DFT results

Within r2SCAN, Fe2Al (P-3m1, no. 164) is found to have a mean density of states in a window of roughly ±0.2 eV centred on EF of 0.365 states/eV per atom, a mean Fermi speed of 6.001 10⁵ m/s, a DOS spin polarization near EF of -13.16 %, an arithmetic mean of the Voigt and Reuss shear moduli of 83.73 GPa, a Hill Young's modulus EH of 212.8 GPa and a C11 of 302.8 GPa.
Within LDA, Ta4IrCu3 (Pmmm, no. 47) (uniaxial [010] strain of +2.25%) is found to have a mean density of states in a window of roughly ±0.2 eV centred on EF of 0.739 states/eV per atom.
Within BLYP, MgRh4In3 (Cmmm, no. 65) is found to have a mean density of states in a window of roughly ±0.2 eV centred on EF of 0.202 states/eV per atom.
Within WC, Rb3O4F (I4/mmm) is found to have a mean density of states in a window of roughly ±0.2 eV centred on EF of 1.433 states/eV per atom.
Y2Ag2Cd3 (C2/m) was studied in PBEsol, where its mean density of states in a window of roughly ±0.2 eV centred on EF equals 0.646 states/eV per atom.
Within r2SCAN, Nb4Ni3 (P6/mmm, no. 191) is found to have a mean density of states in a window of roughly ±0.2 eV centred on EF of 0.964 states/eV per atom, an arithmetic mean of the Voigt and Reuss shear moduli of 109.8 GPa, a Hill Young's modulus EH of 279.7 GPa, a C11 of 370.7 GPa, a C12 of 124.5 GPa and a C13 of 115.7 GPa.
Within SCAN, MnNiGa4 (P4/mmm) is found to have a mean density of states in a window of roughly ±0.2 eV centred on EF of 0.469 states/eV per atom, a DOS spin polarization near EF of -12.92 % and a maximum local spin moment of 3.377 Bohr magnetons.
Within BLYP, Lu2SbO2 (I4/mmm, no. 139) is found to have a mean density of states in a window of roughly ±0.2 eV centred on EF of 0.124 states/eV per atom.